m-HfO2, barium–silicon complex (Ba_{Hf}–Si_{Hf}) | PBE0 | binding energy (positive if they attract) (Ba_Hf(-2) + Si_Hf(0) → Ba_Hf–Si_Hf(-2)) 1.40 eV